crystal & space group & functional & remark & result & lab value \\
\hline
rhombohedral NaLiTaNbO$_{6}$ & R3 & SevenNet-l3i5 (machine-learned potential) & - & arithmetic mean of the Voigt and Reuss shear moduli 47.20 GPa; VRH Young's modulus 120.3 GPa; C$_{11}$ 164.4 GPa; C$_{12}$ 45.96 GPa; C$_{13}$ 49.90 GPa; C$_{33}$ 179.7 GPa & - \\
Cd8SeS3Te4 & P3m1 & Stillinger-Weber (force field) & - & arithmetic mean of the Voigt and Reuss shear moduli 25.71 GPa; VRH Young's modulus 65.54 GPa; C$_{11}$ 81.18 GPa; C$_{12}$ 31.63 GPa; C$_{13}$ 29.64 GPa; C$_{33}$ 92.33 GPa & - \\
hexagonal Co$_{2}$PBr & P$\bar{6}$m2 & PET-OMat-S (machine-learned potential) & - & arithmetic mean of the Voigt and Reuss shear moduli 27.63 GPa; VRH Young's modulus 76.34 GPa; C$_{11}$ 182.8 GPa; C$_{12}$ 71.16 GPa; C$_{13}$ 63.87 GPa; C$_{33}$ 204.0 GPa & - \\
rhombohedral scandium aluminum nitride (Sc$_{4}$Al$_{3}$N$_{7}$) & R$\bar{3}$m & PET-OMat-S (machine-learned potential) & - & arithmetic mean of the Voigt and Reuss shear moduli 143.7 GPa; VRH Young's modulus 352.4 GPa; C$_{11}$ 424.9 GPa; C$_{12}$ 126.2 GPa; C$_{13}$ 87.78 GPa; C$_{33}$ 477.7 GPa & - \\
monoclinic W$_{4}$SeTe$_{7}$ & Pm & rVV10 & - & arithmetic mean of the Voigt and Reuss shear moduli 29.05 GPa; VRH Young's modulus 70.64 GPa; Voigt-Reuss-Hill Poisson ratio ν$_{VRH}$ 0.216 & - \\
cubic intermetallic FePtNi$_{6}$ & Fm$\bar{3}$m & EAM (force field) & - & arithmetic mean of the Voigt and Reuss shear moduli 73.18 GPa; VRH Young's modulus 195.1 GPa; highest phonon frequency at q = 0 for the cell used in the calculation 312.8 cm^-1; mixing enthalpy with respect to Pm$\bar{3}$m PtNi$_{3}$ and Pm$\bar{3}$m FeNi$_{3}$ -14.17 meV/atom; Voigt-Reuss-Hill Poisson ratio ν$_{VRH}$ 0.333; longitudinal sound velocity v$_{l}$ (polycrystalline) 5.084 km/s & - \\
rhombohedral K$_{2}$BiSbO$_{6}$ & R3 & MACE-MPA-0 (machine-learned potential) & - & arithmetic mean of the Voigt and Reuss shear moduli 27.93 GPa; VRH Young's modulus 72.80 GPa; highest phonon frequency at q = 0 for the cell used in the calculation 575.1 cm^-1; mixing enthalpy with respect to R$\bar{3}$ KSbO$_{3}$ and R$\bar{3}$ KBiO$_{3}$ 7.82 meV/atom; Voigt-Reuss-Hill Poisson ratio ν$_{VRH}$ 0.303; longitudinal sound velocity v$_{l}$ (polycrystalline) 4.459 km/s & - \\
tetragonal Na$_{6}$SbPS$_{8}$ & P$\bar{4}$ & MACE-MPA-0 (machine-learned potential) & - & arithmetic mean of the Voigt and Reuss shear moduli 4.77 GPa; VRH Young's modulus 13.34 GPa; highest phonon frequency at q = 0 for the cell used in the calculation 496.0 cm^-1; mixing enthalpy with respect to P$\bar{4}$21c Na$_{3}$PS$_{4}$ and P$\bar{4}$21c Na$_{3}$SbS$_{4}$ -0.602 meV/atom; Voigt-Reuss-Hill Poisson ratio ν$_{VRH}$ 0.399; longitudinal sound velocity v$_{l}$ (polycrystalline) 3.400 km/s & - \\
rhombohedral scandium aluminum oxide (ScAlO$_{3}$) & R32 & MACE-MPA-0 (machine-learned potential) & - & arithmetic mean of the Voigt and Reuss shear moduli 97.54 GPa; VRH Young's modulus 249.9 GPa; C$_{11}$ 350.8 GPa; C$_{12}$ 144.8 GPa; C$_{13}$ 108.7 GPa; C$_{33}$ 297.9 GPa & ScAlO3 (perovskite, Pnma): shear modulus = 140 GPa (isotropic aggregate value) \\
ZrTa3C4 & Pm-3m & PET-OMAD-S (machine-learned potential) & - & arithmetic mean of the Voigt and Reuss shear moduli 157.5 GPa; VRH Young's modulus 398.5 GPa; mixing enthalpy with respect to Fm$\bar{3}$m TaC and Fm$\bar{3}$m ZrC -23.05 meV/atom; Voigt-Reuss-Hill Poisson ratio ν$_{VRH}$ 0.265; longitudinal sound velocity v$_{l}$ (polycrystalline) 6.271 km/s; aggregate shear-wave velocity V$_{S}$ 3.544 km/s & - \\
Si4Sn3Ge & P-43m & PET-OMat-S (machine-learned potential) & - & arithmetic mean of the Voigt and Reuss shear moduli 37.56 GPa; VRH Young's modulus 92.12 GPa; highest phonon frequency at q = 0 for the cell used in the calculation 351.1 cm^-1; mixing enthalpy with respect to F$\bar{4}$3m SiSn and F$\bar{4}$3m SiGe 21.93 meV/atom; Voigt-Reuss-Hill Poisson ratio ν$_{VRH}$ 0.226; hardness (Vickers, empirical estimate) 5.672 GPa & - \\
tetragonal yttrium scandium indium nitride (Y$_{5}$Sc$_{3}$In$_{4}$N$_{12}$) & I$\bar{4}$m2 & MACE-MPA-0+D3(BJ) (machine-learned potential) & - & arithmetic mean of the Voigt and Reuss shear moduli 118.4 GPa; VRH Young's modulus 290.2 GPa; highest phonon frequency at q = 0 for the cell used in the calculation 549.9 cm^-1; mixing enthalpy with respect to P4/mmm Sc$_{2}$InN$_{3}$ and P4/mmm Y$_{2}$InN$_{3}$ 25.75 meV/atom; Voigt-Reuss-Hill Poisson ratio ν$_{VRH}$ 0.226; longitudinal sound velocity v$_{l}$ (polycrystalline) 7.256 km/s & - \\
orthorhombic CsK$_{3}$Ag$_{4}$Ti$_{2}$Te$_{8}$ & Amm2 & PET-OMat-S+D3(BJ) (machine-learned potential) & - & arithmetic mean of the Voigt and Reuss shear moduli 9.60 GPa; VRH Young's modulus 25.38 GPa; highest phonon frequency at q = 0 for the cell used in the calculation 275.6 cm^-1; mixing enthalpy with respect to P42/mcm Cs$_{2}$Ag$_{2}$TiTe$_{4}$ and P42/mcm K$_{2}$Ag$_{2}$TiTe$_{4}$ 3.680 meV/atom; Voigt-Reuss-Hill Poisson ratio ν$_{VRH}$ 0.322; longitudinal sound velocity v$_{l}$ (polycrystalline) 2.658 km/s & - \\
tetragonal Cd$_{4}$S$_{2}$TeSe & I$\bar{4}$2m & PET-OMat-S+D3(BJ) (machine-learned potential) & - & arithmetic mean of the Voigt and Reuss shear moduli 13.67 GPa; VRH Young's modulus 37.67 GPa; highest phonon frequency at q = 0 for the cell used in the calculation 267.6 cm^-1; mixing enthalpy with respect to P$\bar{4}$m2 Cd$_{2}$SSe and P$\bar{4}$m2 Cd$_{2}$STe 1.194 meV/atom; Voigt-Reuss-Hill Poisson ratio ν$_{VRH}$ 0.378; longitudinal sound velocity v$_{l}$ (polycrystalline) 3.630 km/s & - \\
monoclinic AlGaAsSb & Pm & PBE & - & arithmetic mean of the Voigt and Reuss shear moduli 31.77 GPa; VRH Young's modulus 79.51 GPa; highest phonon frequency at q = 0 for the cell used in the calculation 344.8 cm^-1; Voigt-Reuss-Hill Poisson ratio ν$_{VRH}$ 0.251; hardness (Vickers, empirical estimate) 4.797 GPa; longitudinal sound velocity v$_{l}$ (polycrystalline) 4.594 km/s & - \\
monoclinic Ga$_{4}$Al$_{2}$SbAs$_{5}$ & Cm & PET-OMAD-S (machine-learned potential) & - & arithmetic mean of the Voigt and Reuss shear moduli 35.55 GPa; VRH Young's modulus 89.35 GPa; highest phonon frequency at q = 0 for the cell used in the calculation 361.5 cm^-1; mixing enthalpy with respect to Cm Ga$_{2}$AlSb$_{3}$ and Cm Ga$_{2}$AlAs$_{3}$ 11.84 meV/atom & - \\
trigonal barium strontium zinc arsenide (BaSrZnAs$_{2}$) & P3m1 & PBEsol & - & arithmetic mean of the Voigt and Reuss shear moduli 22.01 GPa; VRH Young's modulus 55.60 GPa; C$_{11}$ 78.17 GPa; C$_{12}$ 34.60 GPa; C$_{13}$ 26.08 GPa; C$_{33}$ 42.77 GPa & - \\
orthorhombic Al$_{3}$InPAs$_{2}$Sb & Pmm2 & PBE & - & arithmetic mean of the Voigt and Reuss shear moduli 34.29 GPa; VRH Young's modulus 86.46 GPa; highest phonon frequency at q = 0 for the cell used in the calculation 408.4 cm^-1; mixing enthalpy with respect to Pmm2 In$_{4}$PAs$_{2}$Sb and Pmm2 Al$_{4}$PAs$_{2}$Sb 8.199 meV/atom; Voigt-Reuss-Hill Poisson ratio ν$_{VRH}$ 0.261; hardness (Vickers, empirical estimate) 5.178 GPa & - \\
monoclinic Hf$_{3}$ZrN$_{4}$Cl$_{4}$ & Cm & SevenNet-l3i5+D3(BJ) (machine-learned potential) & - & arithmetic mean of the Voigt and Reuss shear moduli 27.00 GPa; VRH Young's modulus 70.21 GPa; Voigt-Reuss-Hill Poisson ratio ν$_{VRH}$ 0.300 & - \\
AlGaSb2 & P-4m2 & PBEsol & - & arithmetic mean of the Voigt and Reuss shear moduli 29.97 GPa; VRH Young's modulus 75.69 GPa; mixing enthalpy with respect to F$\bar{4}$3m GaSb and F$\bar{4}$3m AlSb 4.151 meV/atom; Voigt-Reuss-Hill Poisson ratio ν$_{VRH}$ 0.263; longitudinal sound velocity v$_{l}$ (polycrystalline) 4.369 km/s; aggregate shear-wave velocity V$_{S}$ 2.479 km/s & - \\
monoclinic Cs$_{2}$BiSbO$_{4}$ & C2 & MACE-MPA-0+D3(BJ) (machine-learned potential) & doubtful: it relaxed to a cell whose proportions differ from the given one's by over 8% & arithmetic mean of the Voigt and Reuss shear moduli 12.83 GPa; VRH Young's modulus 32.87 GPa & - \\
tetragonal iridium palladium germanide (IrPdGe) & P4/nmm & SevenNet-l3i5 (machine-learned potential) & doubtful: the cell is unstable against strain in DFT & arithmetic mean of the Voigt and Reuss shear moduli 18.04 GPa; VRH Young's modulus 51.93 GPa; C$_{11}$ 170.6 GPa; C$_{12}$ 100.1 GPa; C$_{13}$ 124.7 GPa; C$_{33}$ 296.5 GPa & - \\
trigonal hafnium niobium aluminum carbide (HfNb$_{3}$Al$_{2}$C$_{2}$) & P3m1 & PET-OMAD-S (machine-learned potential) & - & arithmetic mean of the Voigt and Reuss shear moduli 103.1 GPa; VRH Young's modulus 252.3 GPa; C$_{11}$ 274.4 GPa; C$_{12}$ 78.49 GPa; C$_{13}$ 97.27 GPa; C$_{33}$ 276.9 GPa & - \\
monoclinic Ga$_{4}$Al$_{2}$AsN$_{3}$P$_{2}$ & C2 & PET-OMAD-S (machine-learned potential) & - & arithmetic mean of the Voigt and Reuss shear moduli 61.45 GPa; VRH Young's modulus 156.6 GPa; highest phonon frequency at q = 0 for the cell used in the calculation 580.6 cm^-1; mixing enthalpy with respect to I$\bar{4}$m2 Ga$_{2}$AlAs$_{2}$P and I$\bar{4}$m2 Ga$_{2}$AlN$_{2}$P 88.76 meV/atom; Voigt-Reuss-Hill Poisson ratio ν$_{VRH}$ 0.274; hardness (Vickers, empirical estimate) 9.279 GPa & - \\
Zr2PdZn & P4/mmm & PET-OMat-S (machine-learned potential) & - & arithmetic mean of the Voigt and Reuss shear moduli 25.99 GPa; VRH Young's modulus 72.50 GPa; C$_{11}$ 133.8 GPa; C$_{12}$ 100.6 GPa; C$_{13}$ 109.0 GPa; C$_{33}$ 126.1 GPa & - \\
monoclinic SnGeSi$_{6}$ & Cm & GFN1-xTB (tight binding) & - & arithmetic mean of the Voigt and Reuss shear moduli 39.48 GPa; VRH Young's modulus 102.4 GPa; mixing enthalpy with respect to C2/m GeSi$_{3}$ and C2/m SnSi$_{3}$ -34.69 meV/atom; Voigt-Reuss-Hill Poisson ratio ν$_{VRH}$ 0.296; hardness (Vickers, empirical estimate) 5.961 GPa; longitudinal sound velocity v$_{l}$ (polycrystalline) 6.510 km/s & - \\
cubic intermetallic Li$_{4}$Ag$_{8}$ZnGa$_{3}$ & Pm$\bar{3}$m & SevenNet-0 (machine-learned potential) & - & arithmetic mean of the Voigt and Reuss shear moduli 7.99 GPa; VRH Young's modulus 23.04 GPa; highest phonon frequency at q = 0 for the cell used in the calculation 260.5 cm^-1; mixing enthalpy with respect to Fm$\bar{3}$m LiAg$_{2}$Ga and Fm$\bar{3}$m LiAg$_{2}$Zn -3.988 meV/atom; Voigt-Reuss-Hill Poisson ratio ν$_{VRH}$ 0.441 & - \\
In4GaSbAs4 & Imm2 & MACE-MPA-0+D3(BJ) (machine-learned potential) & - & arithmetic mean of the Voigt and Reuss shear moduli 21.39 GPa; VRH Young's modulus 56.88 GPa; highest phonon frequency at q = 0 for the cell used in the calculation 244.9 cm^-1; mixing enthalpy with respect to Imm2 In$_{4}$GaSb$_{5}$ and Imm2 In$_{4}$GaAs$_{5}$ 0.404 meV/atom; Voigt-Reuss-Hill Poisson ratio ν$_{VRH}$ 0.329; hardness (Vickers, empirical estimate) 3.231 GPa & - \\
monoclinic gallium indium aluminum oxide (Ga$_{2}$InAlO$_{6}$) & Cm & MACE-MPA-0 (machine-learned potential) & - & arithmetic mean of the Voigt and Reuss shear moduli 64.21 GPa; VRH Young's modulus 167.3 GPa; highest phonon frequency at q = 0 for the cell used in the calculation 739.7 cm^-1; Voigt-Reuss-Hill Poisson ratio ν$_{VRH}$ 0.302; longitudinal sound velocity v$_{l}$ (polycrystalline) 6.478 km/s; aggregate shear-wave velocity V$_{S}$ 3.447 km/s & - \\
MnCoS2 & P-3m1 & PET-OMat-S (machine-learned potential) & - & arithmetic mean of the Voigt and Reuss shear moduli 47.10 GPa; VRH Young's modulus 110.6 GPa; C$_{11}$ 116.4 GPa; C$_{12}$ 23.94 GPa; C$_{13}$ 18.34 GPa; C$_{33}$ 159.3 GPa & - \\
rhombohedral sodium lithium tantalum oxide (NaLi$_{3}$Ta$_{4}$O$_{12}$) & R32 & SevenNet-0 (machine-learned potential) & - & arithmetic mean of the Voigt and Reuss shear moduli 81.37 GPa; VRH Young's modulus 201.4 GPa; highest phonon frequency at q = 0 for the cell used in the calculation 891.7 cm^-1; Voigt-Reuss-Hill Poisson ratio ν$_{VRH}$ 0.238; longitudinal sound velocity v$_{l}$ (polycrystalline) 5.779 km/s; aggregate shear-wave velocity V$_{S}$ 3.390 km/s & - \\
Hf3TaNb2N6 & P3m1 & MACE-MPA-0 (machine-learned potential) & - & arithmetic mean of the Voigt and Reuss shear moduli 168.9 GPa; VRH Young's modulus 429.9 GPa; C$_{11}$ 559.3 GPa; C$_{12}$ 194.7 GPa; C$_{13}$ 200.7 GPa; C$_{33}$ 526.7 GPa & - \\